Calculated properties

According to DFT-PBEsol, a neutral Ge vacancy (5-fold site) in Ge₃LaRh in Fmm2 (biaxially strained by +1.2% in the (110) plane (ordered-cell indices), supercell of 25 atoms) has a near-Fermi-level density of states (DOS, window half-width ≈ 0.4 eV) of 0.357 states/eV per atom. According to DFT-PBEsol, the (11-20) surface of NiAs-type NiBi in P63/mmc (4.1 Å film) has a near-Fermi-level density of states (DOS, window half-width ≈ 0.4 eV) of 0.523 states/eV per atom. At the optB86b-vdW level, a P-on-C substitution (next to 6 Zr) in C₃N₃Nb₂Zr₄ in P3̄m1 (11.1% P doping) shows a near-Fermi-level density of states (DOS, window half-width ≈ 0.4 eV) of 0.303 states/eV per atom. According to DFT-r2SCAN, a neutral Ti vacancy in TiNbB2 in Amm2 (28-atom cell) (remark: doubtful: the average over energy may be far from the value at the Fermi level itself, and can even change the other way) has a near-Fermi-level density of states (DOS, window half-width ≈ 0.4 eV) of 0.400 states/eV per atom.